Calculated properties

| crystal | method | minimum adatom–Mo distance in the ground-state adsorption geometry [angstrom] | adatom height at the lowest-energy site, relative to the outermost atom of the clean surface [angstrom] | Bader charge at the most stable site [e] | magnitude of the Hirshfeld atomic spin population N↑ − N↓ of the adatom at the minimum-energy site [μB] |
|---|---|---|---|---|---|
| a single Si adatom on Mo(100) | PBEsol | 2.51 | 1.19 | -0.47 | 0.00 |